Computed values

compound, space group, method, maximum magnetic moment on an individual atom [μB], μ0M [T], spin polarization ratio at the Fermi energy (absolute value) [%], energy advantage of parallel spin alignment over the best alternative arrangement [meV per magnetic atom]
hexagonal NpVB4, "P6/mmm, hexagonal", r2SCAN, 2.48, 0.00, 0.0, -22